orthorhombic Ag7Zn2GaSn2 (Cmmm) by DFT (r2SCAN) => orbital-resolved DOS at EF for Ag 4d (eV⁻¹ per Ag atom) 0.055, orbital-resolved DOS at EF for Zn 3d (eV⁻¹ per Zn atom) 0.008, orbital-resolved DOS at EF for Ga 4s (eV⁻¹ per Ga atom) 0.14, orbital-resolved DOS at EF for Ga 4p (eV⁻¹ per Ga atom) 0.56, orbital-resolved DOS at EF for Sn 5s (eV⁻¹ per Sn atom) 0.064, orbital-resolved DOS at EF for Sn 5p (eV⁻¹ per Sn atom) 0.64